Simulation summary

LAK on r2SCAN geometries run on melt-quenched amorphous InGaZnO4 (quench rate 270 K/ps), In atom (bonded to 5 O; 3.32 Å from the defect) at an O vacancy with one H 4.0 Å away (charge -1; as H on metal; the missing O was bonded to 2 In and 1 Ga; the metals nearest to the vacant site are Zn at 1.7 Å, In at 2.0 Å, In at 2.5 Å, Zn at 3.0 Å and Ga at 3.5 Å) (remark: such values missed their lab check, which had only other elements; a learned potential made the glass; it may ionize in a larger cell; metals trap two of the electrons, and in HSE06 such forms are almost never as stable as charge +1) finished: quadrupole coupling C_Q of ¹¹⁵In = 217 MHz